{"formula": "α-molybdenum diboride(10-11) slab", "case": "6.1 Å thin film", "xc": "PET-OMat-S (machine-learned potential)", "surface formation energy [J/m^2]": 1.0}
{"formula": "monoclinic AlAs2Ga3P2(010) slab", "sg": "No. 8", "case": "7.9 Å thin film", "xc": "PET-OMat-S+D3(BJ) (machine-learned potential)", "surface formation energy [J/m^2]": 0.9}